First-principles data

Compound, Case, Method, Remark, Result
amorphous In-Ga-Zn-O (In:Ga:Zn = 1:4:1), "Ga atom (bonded to 5 O; 3.92 Å from the defect) at an O vacancy holding one H (charge +1; as H on metal; the missing O was bonded to 2 Ga; nearest metals Ga at 1.8 Å, Ga at 2.4 Å, Zn at 2.7 Å, Ga at 2.9 Å and Zn at 3.0 Å)", DFT (r2SCAN), "such values missed their lab check; a learned potential made the glass; the sign means little, as η is near 1", quadrupole coupling C_Q of ⁷¹Ga 20.2 MHz; field-gradient asymmetry η 0.93
amorphous oxide of In and Ga in the atomic ratio 1:1, "Ga atom (bonded to 6 O; 3.64 Å from the defect) at interstitial H (charge -1; as a hydroxyl; nearest metals In at 2.4 Å, Ga at 2.6 Å, In at 2.8 Å, Ga at 3.1 Å and Ga at 3.3 Å)", DFT (r2SCAN), "such values missed their lab check; a learned potential made the glass; metals trap two of the electrons, and in HSE06 such forms are almost never as stable as charge +1", quadrupole coupling C_Q of ⁷¹Ga -23.1 MHz; field-gradient asymmetry η 0.21
amorphous oxide of Ga and Zn in the atomic ratio 5:1, "Ga atom (bonded to 5 O; 3.32 Å from the defect) at interstitial H (charge -1; as H on metal; nearest metals Ga at 1.5 Å, Ga at 2.5 Å, Ga at 2.8 Å, Ga at 2.9 Å and Ga at 2.9 Å)", HSE06 on r2SCAN geometries, such values missed their lab check; a learned potential made the glass; usually not the lowest form at this charge; includes a lasting rearrangement of the glass, quadrupole coupling C_Q of ⁷¹Ga -23.9 MHz
amorphous oxide of In and Ga in the atomic ratio 1:5, "Ga atom (bonded to 4 O; to 5 O without the defect; 2.65 Å from the defect) at an O vacancy (charge +2; the missing O was bonded to 3 Ga; nearest metals Ga at 2.1 Å, Ga at 2.3 Å, Ga at 2.7 Å, Ga at 2.7 Å and Ga at 3.8 Å)", HSE06 on r2SCAN geometries, such values missed their lab check; a learned potential made the glass, quadrupole coupling C_Q of ⁷¹Ga 21.5 MHz
Ga2O3 with an amorphous structure, "Ga atom (bonded to 4 O at 1.82 to 1.87 Å) (the higher in coupling of 2 such), non-defective cell, melt-quench realization 8", DFT (r2SCAN), "such values missed their lab check; a learned potential made the glass; the sign means little, as η is near 1", quadrupole coupling C_Q of ⁷¹Ga 20.1 MHz; field-gradient asymmetry η 0.93
amorphous oxide of Ga and Zn in the atomic ratio 2:1, "Ga atom (bonded to 4 O; 3.58 Å from the defect) at an O vacancy holding two H (charge +2; as one H on metal and a hydroxyl; the missing O was bonded to 2 Ga and 1 Zn; nearest metals Zn at 1.7 Å, Ga at 1.8 Å, Ga at 3.1 Å, Ga at 3.3 Å and Ga at 3.3 Å)", LAK on r2SCAN geometries, such values missed their lab check; a learned potential made the glass; includes a lasting rearrangement of the glass, quadrupole coupling C_Q of ⁷¹Ga -15.1 MHz
amorphous oxide of Ga and Zn in the atomic ratio 1:1, "Ga atom (bonded to 4 O at 1.80 to 1.92 Å), non-defective cell, melt-quench realization 6", DFT (r2SCAN), such values missed their lab check; a learned potential made the glass, quadrupole coupling C_Q of ⁷¹Ga -14.3 MHz; field-gradient asymmetry η 0.83
amorphous oxide of In and Ga in the atomic ratio 1:2, "Ga atom (bonded to 4 O and 1 H; to 5 O without the defect; 1.72 Å from the defect) at an O vacancy with one H 3.6 Å away (charge -1; as H on metal; the missing O was bonded to 1 In and 2 Ga; the metals nearest to the vacant site are In at 1.5 Å, Ga at 1.7 Å, In at 2.5 Å, Ga at 3.0 Å and Ga at 3.3 Å)", DFT (r2SCAN), "such values missed their lab check; a learned potential made the glass; metals trap two of the electrons, and in HSE06 such forms are almost never as stable as charge +1", quadrupole coupling C_Q of ⁷¹Ga 13.3 MHz; field-gradient asymmetry η 0.47
amorphous In-Ga-Zn-O (In:Ga:Zn = 2:3:1), "Ga atom (neighbours O at 1.87, 1.87 and 1.88 Å; H at 1.58 Å; nearest metal Ga at 3.04 Å; 1.58 Å from the defect) at an O vacancy holding one H (charge +1; as H on metal; the missing O was bonded to 2 Ga and 1 Zn; nearest metals Ga at 1.7 Å, Zn at 2.2 Å, Ga at 2.2 Å, Zn at 2.8 Å and Ga at 3.2 Å)", DFT (r2SCAN), such values missed their lab check; a learned potential made the glass; includes a lasting rearrangement of the glass, quadrupole coupling C_Q of ⁷¹Ga 18.6 MHz; field-gradient asymmetry η 0.78
amorphous oxide of In and Ga in the atomic ratio 2:1, "Ga atom (with a share of the trapped electrons; neighbours O at 1.85, 1.87 and 1.89 Å; nearest metal In at 2.79 Å; 1.69 Å from the defect) at an O vacancy (charge 0; the missing O was bonded to 2 In and 1 Ga; nearest metals In at 1.6 Å, Ga at 1.7 Å, In at 2.6 Å, In at 3.3 Å and In at 3.6 Å)", DFT (r2SCAN), "such values missed their lab check; a learned potential made the glass; the sign means little, as η is near 1", quadrupole coupling C_Q of ⁷¹Ga 10.2 MHz; field-gradient asymmetry η 0.77
amorphous Ga-Zn oxide (Ga:Zn = 1:2), "Ga atom (bonded to 4 O; 3.47 Å from the defect) at interstitial H (charge -1; as a hydroxyl; nearest metals Ga at 2.3 Å, Zn at 2.4 Å, Zn at 2.6 Å, Zn at 2.7 Å and Zn at 3.0 Å)", DFT (r2SCAN), "such values missed their lab check; a learned potential made the glass; metals trap two of the electrons, and in HSE06 such forms are almost never as stable as charge +1; includes a lasting rearrangement of the glass", quadrupole coupling C_Q of ⁷¹Ga 14.7 MHz; field-gradient asymmetry η 0.30